At the r²SCAN with HSE06 band edges level, P incorporated on the Cr sublattice in scheelite-type strontium chromate(VI) (growth conditions most conducive to defect formation) (remark: further charges may be stable) shows a ΔE_f(q = 0) with the Fermi energy at the VBM of 1.31 eV and a ΔE_f(q = -1) with the Fermi energy at the VBM of 3.26 eV.
At the r²SCAN with HSE06 band edges level, Li incorporated on the Ca sublattice in calcium thiocyanate (C2/c) (in equilibrium with the host's decomposition products) (remark: further charges may be stable) shows a ΔE_f(q = 0) with the Fermi energy at the VBM of 1.41 eV and a ΔE_f(q = -1) with the Fermi energy at the VBM of 2.44 eV.
According to r²SCAN with HSE06 band edges, an interstitial P atom in ferroelectric lithium metatantalate (growth conditions most conducive to defect formation) has a ΔE_f(q = +5) with the Fermi energy at the VBM of -14.35 eV, a ΔE_f(q = +4) with the Fermi energy at the VBM of -11.10 eV, a ΔE_f(q = +3) with the Fermi energy at the VBM of -8.88 eV, a ΔE_f(q = -1) with the Fermi energy at the VBM of 10.02 eV, a ΔE_f(q = -2) with the Fermi energy at the VBM of 14.80 eV and a ΔE_f(q = -3) with the Fermi energy at the VBM of 18.76 eV.
At the r²SCAN with HSE06 band edges level, La incorporated on the Al sublattice in α-aluminum(III) oxide (R-3c) (growth conditions most conducive to defect formation) shows a ΔE_f(q = +1) with the Fermi energy at the VBM of 3.45 eV and a ΔE_f(q = 0) with the Fermi energy at the VBM of 4.95 eV.
At the r²SCAN+rVV10 with HSE06 band edges level, O on Sb's site in ZnAlSbTe (R3m) (in the growth that favours it most) shows a ΔE_f(q = +1) with the Fermi energy at the VBM of 2.46 eV, a ΔE_f(q = 0) with the Fermi energy at the VBM of 3.75 eV, a ΔE_f(q = -1) with the Fermi energy at the VBM of 4.08 eV, a ΔE_f(q = -2) with the Fermi energy at the VBM of 6.26 eV and a ΔE_f(q = -3) with the Fermi energy at the VBM of 8.08 eV.
At the r²SCAN with HSE06 band edges level, C incorporated on the Ga sublattice in iron trigallide (P4_2/mnm) (growth environment most conducive to this defect, lattice site 4c (0, 0.5, 0)) (remark: further charges may be stable) shows a ΔE_f(q = +1) with the Fermi energy at the VBM of 2.09 eV and a ΔE_f(q = 0) with the Fermi energy at the VBM of 3.05 eV.
According to r²SCAN with HSE06 band edges, a N-site vacancy in LiCsCN2 (P2/c) (growth conditions most conducive to defect formation) has a ΔE_f(q = +1) with the Fermi energy at the VBM of -1.45 eV, a ΔE_f(q = 0) with the Fermi energy at the VBM of 1.76 eV, a ΔE_f(q = -1) with the Fermi energy at the VBM of 5.53 eV and a ΔE_f(q = -2) with the Fermi energy at the VBM of 9.98 eV.
At the r²SCAN with HSE06 band edges level, Cl incorporated on the O sublattice in ordered Hf0.75Zr0.25O2 (P-1) (2i, frac. coords. 0.43 0.35 0.83, growth conditions minimizing the defect's E_form) (remark: further charges may be stable) shows a ΔE_f(q = +1) with the Fermi energy at the VBM of -1.64 eV and a ΔE_f(q = 0) with the Fermi energy at the VBM of 2.97 eV.